First-principles data

crystal, system, method, remark, adsorption energy before reaction (negative if bound) [eV], reaction energy (from the separated reactants to the product) [eV]
α-cristobalite SiO2(101) with 4.9 F per nm², "etch step (*O)SiF3 + CF2(g) → SiF3-CF2-*O (CF2 inserting into the Si-O back bond; once the site has reacted with 2 HF), 1.63 nm² cell", HSE06-D3(BJ)//r2SCAN+rVV10 with a ωB97M-V cluster correction, not checked against measurements, -0.44, -0.72
Si(111) terminated with one H per outermost Si atom, "etch step (*Si)3SiH + CF2(g) → (*Si)2SiH-CF2-*Si (CF2 inserting into the Si-Si back bond), 1.15 nm² slab cell", ωB97M-V//r2SCAN+rVV10, not checked against measurements, -0.12, -1.14